DFT results

Sr4Ni3Sb in Pmm2
functional: MACE-MPA-0 (machine-learned potential)
formation energy: -0.3 eV/atom

CaTiGe2O7 in C2, -1% biaxial strain in the (001) plane
functional: MACE-MPA-0 (machine-learned potential)
atomic volume: 13 Å^3/atom

Ru4CoPtAl6 in No. 123, biaxially strained by -1% in the (001) plane
functional: r2SCAN
a: 2.954 angstrom
cell length c: 17.83 angstrom
density ρ: 8.755 g/cc
nearest-neighbor distance averaged over all atoms: 2.538 angstrom
min. Pt–1NN distance: 2.659 angstrom
longest Pt bond length in the first coordination shell: 3.023 angstrom

BaPbZr2O6 in No. 25
functional: TPSS
effective mass of electrons: 0.70 m0